Simulation summary

Cd4N2BrI (R-3m), on the lattice of Ca4N2BrI
functional: r²SCAN
mean nearest-neighbour (NN) spacing: 2.640 Å
mean distance between the cadmium site and the 3 closest atoms: 2.438 Å

RbO2Cl (No. 63), on the lattice of CsO2Cl
functional: r²SCAN
mean nearest-neighbour (NN) spacing: 1.966 Å
mean distance between the rubidium site and the 8 closest atoms: 3.212 Å

RbHI2 (I4/mcm), on the lattice of CsHI2
functional: r²SCAN
mean nearest-neighbour (NN) spacing: 2.437 Å
mean distance between the rubidium site and the 8 closest atoms: 3.979 Å

CsNa2Bi (No. 59), -1.5% uniaxial strain along [010], other dimensions held
functional: HSE
mean nearest-neighbour (NN) spacing: 3.432 Å
minimum distance from Na to its nearest neighbors: 3.216 Å
maximum first-shell Na–neighbour separation r_max: 3.283 Å

ordered RuGa0.5Al0.5 (No. 225), on the lattice of Co2GaAl
functional: r²SCAN
mean nearest-neighbour (NN) spacing: 2.452 Å
mean distance between the ruthenium site and the 8 closest atoms: 2.452 Å

chalcopyrite AIS (No. 122), +3% shear strain between [100] and [001]
functional: HSE
mean nearest-neighbour (NN) spacing: 2.498 Å
minimum distance from Ag to its nearest neighbors: 2.573 Å
maximum first-shell Ag–neighbour separation r_max: 2.591 Å

In3SbP3As (Amm2), on the lattice of In3GaP3As
functional: r²SCAN
mean nearest-neighbour (NN) spacing: 2.540 Å
mean distance between the antimony site and the 4 closest atoms: 2.658 Å

Rb2ZrCl2Br4 (No. 12), on the lattice of Rb2TiCl2Br4
functional: r²SCAN
mean nearest-neighbour (NN) spacing: 2.741 Å
mean distance between the zirconium site and the 6 closest atoms: 2.571 Å